RbCu2I3 (#63) / r2SCAN+rVV10 / magnitude of e²qQ/h at the Cu site 9.93 MHz / highest Cu NQR frequency 5.51 MHz
Cs2CuPuBr6 (#12) / r2SCAN+rVV10 / electron effective mass at 4° from [10−1] 9.7 m_e / effective electron mass at 30° to the ab-plane normal 14 m_e / electron effective mass along [010] 16 m_e
KMnInF6 (#163) / r2SCAN+U / average spin moment per Mn atom including induced moments 5 μB
NaSr2LaSe4 (#10) / r2SCAN+rVV10 / shortest La–Se distance 2.99 angstrom / shortest Na–Se distance 3.02 angstrom / shortest Sr–Se distance 3.08 angstrom